Simulation summary

With r²SCAN, we obtain for Zr replacing Hf (Zr_Hf) (10-fold site) in hafnium nickel phosphide (Hf4Ni3P8) (space group P-4m2) (Zr doping level: 25%) a lattice constant a of 3.577 Å, a lattice constant c of 17.42 Å, a mean distance from the doped site to its 10 nearest neighbours of 2.763 Å and a change in volume per atom of 0.581 %.
Calculations on intermetallic MgSc2Ni (space group P4/mmm) with r²SCAN yield a lattice constant a of 3.167 Å and a lattice constant c of 7.866 Å.